Simulation summary

HSE06 ΔSCF on r2SCAN+rVV10 geometries predicts that an N atom (in C6H16MoN3; bonded to C and Mo) of the adsorbed product of the step O-Mo(NtBu)2(NMe2)* → O-Mo(NtBu)(NMe2)(NH)* + Me2C=CH2 (earlier: Mo(NtBu)2(NMe2)2 binds at O-H and loses NMe2 as HNMe2) on silanol-terminated SiO2 (α-cristobalite, (101) face) with 4.9 single ≡Si–OH sites per nm² (coverage 0.61 × 10¹⁴ cm⁻²) (remark: not checked against measurements; the product may have lower forms) has a core-level N 1s binding-energy shift (relative to N bonded to C and Mo in gaseous Mo(NtBu)2(NMe2)2) of 1.15 eV. transition-state theory on rev-vdW-DF2//r2SCAN+rVV10 predicts that the reaction RuO4 → RuO4* (between the inhibitors) at a full inhibitor layer of benzotriazole (bound by benzotriazole → C6H4N3* + ½ H2; 4.7 per nm²) on bare Cu(111) (1.48 nm² cell, gas at 10 Pa) (remark: not checked against measurements; from a constrained structure, not a true saddle; the adsorbed precursor is ionized, so this holds only at about one per cell; the inhibitors move aside, over an unknown barrier; the top may be a constrained point on the way into the layer; with estimated vibrations) has a log10 of the site-normalized net reaction rate in s⁻¹ at 150 °C, with competing channels neglected of -13.2, a log10 of the site-normalized net reaction rate in s⁻¹ at 250 °C, with competing channels neglected of -10.6 and a log10 of the site-normalized net reaction rate in s⁻¹ at 350 °C, with competing channels neglected of -8.7. rev-vdW-DF2//r2SCAN+rVV10 gives OH/H2O-terminated GaN(0001) (3:1, one ligand on every top Ga) after OH-to-Br exchange at 2.9 sites/nm² (1.05 nm^2 surface supercell) (remark: a rebuilt layer, which a real surface needn't reach; the polar slab has an unscreened field; the starting surface has a lower form) a change in the vacuum level from the unmodified surface, with potentials aligned deep in the slab of 0.43 eV. scalar-relativistic CCSD(T) gives an isolated Cr⁰–Xe⁰ atom pair (unrestricted formalism, lowest electronic state obtained) (remark: unlike r2SCAN's) a N↑ − N↓ at 2 Å separation of 4. B2GP-PLYP-D3(BJ)//ωB97X-D3(BJ) gives the gas-phase dissociative electron attachment e⁻ + RuCp(dmpd) → Ru(dmpd) + Cp⁻ (dmpd: 2,4-dimethylpentadienyl) (remark: not checked against measurements) a 0 K thermochemical limit for the reaction of 3.90 eV. r2SCAN+rVV10 predicts that lone tungsten atom on a free-standing one-layer InSe membrane with one missing Se atom in the top face (remark: not checked against measurements; may not be converged; the highest hop lies on one face, not in the crossing; assumes that the spin changes freely; leaving the opening costs more) has a trans-sheet penetration energy barrier measured from the deepest adsorption or binding site of 3.93 eV. PBEsol ΔSCF on r2SCAN+rVV10 geometries gives an N atom (bonded to H and 2 C, and to Si of the surface) of intact adsorbed HNMe2 on pristine (010) facet of Pnma NiSi (smallest lattice constant b) (coverage 0.89 × 10¹⁴ cm⁻²) (remark: its lab check passed, but had no case like this; the thin slab distorts; the surface is metastable, as it has a lower form) a N 1s binding energy (referenced to the Fermi level, calibrated to one measured line) of 401.05 eV. B2GP-PLYP-D3(BJ)//ωB97X-D3(BJ) gives the dissociative attachment process e + BHCl2 → Cl + BHCl⁻ in the gas phase (remark: not checked against measurements) a 0 K thermochemical limit for the reaction of 4.61 eV. ωB97M-V//ωB97X-D3(BJ) gives gaseous ScCl2 (name: scandium dichloride) a weight of Sc-centered 4s orbitals in the relaxed anion's excess-electron orbital of 58 %, a weight of Sc-centered 3d orbitals in the relaxed anion's excess-electron orbital of 34 %, an excess-electron MO fraction outside the free atoms' occupied AO shells (optimized anion) of 9 % and a root-mean-square radius of the excess electron's orbital at the optimized anion geometry of 2.0 Å. harmonic transition-state theory on optB88-vdW//rev-vdW-DF2 predicts that BH2F* dissociation to BHF* + H* at the (110) surface of molybdenum (remark: the same calculation in rev-vdW-DF2 missed its lab check on barriers) has a log10 kb (s⁻¹ per site, unit coverages) at 300 °C of 9.4 and a log10 of the reactive sticking probability at 300 °C of 0.0. HSE06 hybrid DFT gives the (B_Si + V_Si) complex in zinc-blende Si0.5Ge0.5 (an ordered alloy, charge -1, spin 1, about Cs symmetry, nucleus: Ge with 3 Si at 2.42 Å, with the most spin) (remark: the isotropic part lacks core polarization) a ⁷³Ge A-tensor principal component with the smallest absolute value of -103 MHz, an intermediate-magnitude principal value of the ⁷³Ge hyperfine tensor of -103 MHz and a principal component of A(⁷³Ge) with the largest absolute value of -125 MHz. r2SCAN+rVV10 predicts that the reaction [C5H7O2]* + RuCpEt(CO)2 → [C5H7O2]Ru(C5H5)Et(CO)* + CO (RuCpEt(CO)2 = dicarbonyl(cyclopentadienyl)(ethyl)ruthenium) at a full inhibitor layer of acetylacetone (enol) (bound by Hacac + NH2* → C5H7O2* + NH3; 3.4 per nm²) on a-Si3N4 with an areal density of 4.3 per nm² for NH2 and 4.3 per nm² for NH (simulation cell cross-section 1.16 nm²) (remark: not checked against measurements; its edge-sharing tetrahedra may be unusually reactive; one patch of a glass that a learned potential made; the slab has a lower form) has an E(adsorbed products) − E(separated reactants) of 1.22 eV and a ΔE_rxn (separated reactants → separated products) of 1.23 eV. LAK ΔSCF on r2SCAN geometries predicts that an O atom (neighbours Ga at 1.86 Å (which has 4 O), Ga at 1.86 Å (4 O), Zn at 2.06 Å (4 O); 2.3 Å from the defect) at an O vacancy (charge +2; the missing O was bonded to 1 In, 1 Ga and 1 Zn; nearest metals Ga at 2.3 Å, Zn at 2.4 Å, In at 2.5 Å, Ga at 2.7 Å and Zn at 3.2 Å) in amorphous InGaZnO_x (In/Ga/Zn molar ratio 1/3/6) (remark: not checked against measurements; a learned potential made the glass; without the cell's charged background, about 0.2 eV higher per unit of positive charge) has a ΔEB(O 1s) with respect to the pristine-film O average of 0.17 eV. ωB97M-V/C-PCM//B3LYP-D4 gives the aqueous-phase peracetic acid oxidation of the Ge-Si bond in a Ge(GeH3)(SiH3)(OH)-SiH3 cluster representing SiGe (microsolvated by 3 additional H2O, c(etchant) = 1 mol/L, oxidation in multiple steps) (remark: this method missed its lab check; ωB97M-V's barriers for Ge and SiGe are far above those from measured etch rates) a maximum Gibbs energy rise from the reactants or any minimum to a later transition state at 25 °C of 101.6 kJ mol⁻¹ and a common logarithm of the transition-state theory (TST) rate per bond per second in 1 molar etchant at 25 °C of -5.0. LAK on r2SCAN geometries predicts that SnO2 (space group P42/mnm) with 3.12% of the Sn atoms replaced by Zr (8.6×10²⁰ cm⁻³) (periodic dopants in the neutral charge state, lattice vectors of the r2SCAN-relaxed undoped host, spin-orbit effects omitted) (remark: not checked against measurements) has a doped-to-undoped conduction band velocity ratio at the filling level for one electron per dopant, corrected for supercell band folding of 0.98, an unfolded conduction band (CB) weight at the Fermi level for an electron density equal to the dopant density of 96 %, a contribution of zirconium orbitals to the conduction band at the hypothetical Fermi surface for one electron per dopant of 0.2 % and a host CB weight on the substitution site before doping (at EF for one electron per dopant) of 1.8 %. rev-vdW-DF2 on r2SCAN+rVV10 geometries gives the reaction Si-CH3 + H2O → Si-OH + CH4 of one molecule with one Si-CH3 bond in OSG network (SiCOH) of composition Si22C22O33H66 with as many CH3 groups as silicon atoms (average of 3 typical bonds) (remark: barely checked against measurements; the glass is a bond-switching model; probably about 0.2 eV too low, to judge by coupled cluster on molecules) a ΔE‡ (relative to the separated gas molecule and glass) of 1.79 eV and a transition-state energy above the molecule's lowest state beside the bond of 2.02 eV. TASK on r2SCAN geometries gives SnO2 (space group P42/mnm) with 2.08% of the Sn atoms replaced by Ta (5.7×10²⁰ cm⁻³) (periodic dopants in the neutral charge state, lattice vectors of the r2SCAN-relaxed undoped host, spin-orbit effects omitted) (remark: not checked against measurements) an εF − εc for rigid undoped-host bands at matched electron concentration of 0.827 eV and a g(EF) of the undoped host in the rigid-band model at equal electron concentration of 1.2e+21 per eV per cm³. RPBE on r2SCAN+rVV10 geometries gives one In atom on a free-standing trigonal-prismatic (1H) WSe2 monolayer lacking one Se atom in the upper face and the Se atom directly beneath it (remark: the same calculation in r2SCAN+rVV10 missed its lab check) a depth of the deepest binding site below the free-atom energy (positive if bound) of 1.40 eV and an energy of the most strongly bound site measured from the adatom state on the pristine sheet of -1.30 eV. ωB97M-V//ωB97X-D3(BJ) gives the gas-phase dissociation TiF4(CO)⁺ (in loosely held pieces) → TiF3(CO) + F⁺ (remark: not checked against measurements; DFT may falsely share the charge between the ion's pieces) an energy of dissociation at 0 K of 10.46 eV. r2SCAN meta-GGA gives an O atom (bonded to 2 In and 1 Zn; 2.58 Å from the defect) at an O vacancy holding two H (charge 0; as two H on metals; the missing O was bonded to 2 In and 2 Zn; nearest metals Zn at 1.8 Å, In at 2.2 Å, In at 2.4 Å, Zn at 3.0 Å and Ga at 3.4 Å) in amorphous InGaZnO_x (In/Ga/Zn molar ratio 1/1/2) (remark: not checked against measurements; a learned potential made the glass; with the core hole its sign may differ) an initial-state chemical shift of the O 1s binding energy from its mean in the defect-free film of -0.80 eV and an initial-state oxygen 1s core-electron binding energy minus that of the same atom without the defect of -0.18 eV. r2SCAN+rVV10 with HSE06 band edges predicts that C on P's site in zinc-blende InP (F-43m) (with the pure elements as reservoirs) (remark: not checked against measurements) has a formation energy for EF in the middle of the band gap of 3.12 eV and an equilibrium charge state for a mid-gap Fermi level of -1 e. LAK predicts that NiYC2 (Amm2, #38) (r2SCAN-optimized geometry with lattice parameters a < b < c) (remark: the lattice has imaginary phonons at 295 K in one or more functionals) has a G/A (ballistic) across (001) of 0.171 ×10¹⁵ S/m², a G/A (ballistic) across (100) of 0.573 ×10¹⁵ S/m², a G/A (ballistic) across (010) of 0.277 ×10¹⁵ S/m², a G/A (ballistic) across (110) of 0.458 ×10¹⁵ S/m², a G/A (ballistic) across (101) of 0.497 ×10¹⁵ S/m² and a G/A (ballistic) across (011) of 0.243 ×10¹⁵ S/m². HSE06 on r2SCAN geometries predicts that the Shockley partial with its Burgers vector at 90° to the dislocation line in gallium arsenide (F-43m, #216) (Burgers vector 1/6⟨112⟩, line along ⟨110⟩, glide plane (111), core structure: glide set, with the single-period reconstruction, dipole array with cores 20 Å apart) (remark: the same calculation in r2SCAN missed its lab check; the cell has little or no gap, so it may not be converged) has an E_core − E_core(lowest structure in r2SCAN), As/Ga core average of 0.061 eV/Å. a collision-limit estimate on r2SCAN-D4//PBE0-D3(BJ) gives the gas-phase reaction PMe2(nPr) → PMe2 + nPr (remark: not checked against measurements) a log10 of the upper-bound first-order rate constant (s⁻¹) in the high-pressure limit at 200 °C of -9.8, a log10 of the upper-bound first-order rate constant (s⁻¹) in the high-pressure limit at 300 °C of -4.6 and a log10 of the upper-bound first-order rate constant (s⁻¹) in the high-pressure limit at 400 °C of -1.0.